Simulation summary

- sodium thallide [P63/mmc]: r²SCAN reflectance (450 nm) 61 %, reflectance (550 nm) 69 %, reflectance (633 nm) 67 %, reflectance (650 nm) 66 %
- Ca2RhCuIn [Imm2]: r²SCAN reflectance (450 nm) 51 %, reflectance (550 nm) 55 %, reflectance (633 nm) 55 %, reflectance (650 nm) 54 %
- Y2NiAu3Ga4 [P-4m2]: r²SCAN reflectance (450 nm) 48 %, reflectance (550 nm) 53 %, reflectance (633 nm) 57 %, reflectance (650 nm) 58 %
- BaSbF [P21/m]: r2SCAN+rVV10 reflectance (450 nm) 44 %, reflectance (550 nm) 47 %, reflectance (633 nm) 51 %, reflectance (650 nm) 51 %
- Ca3Au9Sb2 [Immm]: r²SCAN reflectance (450 nm) 57 %, reflectance (550 nm) 65 %, reflectance (633 nm) 65 %, reflectance (650 nm) 64 %
- HfAgAuIn [F-43m]: r²SCAN reflectance (450 nm) 52 %, reflectance (550 nm) 55 %, reflectance (633 nm) 52 %, reflectance (650 nm) 51 %
- YCu2Ga [P63/mmc]: r²SCAN reflectance (450 nm) 40 %, reflectance (550 nm) 49 %, reflectance (633 nm) 42 %, reflectance (650 nm) 38 %
- Sc6Ir2Ga [Immm]: r²SCAN reflectance (450 nm) 48 %, reflectance (550 nm) 51 %, reflectance (633 nm) 53 %, reflectance (650 nm) 53 %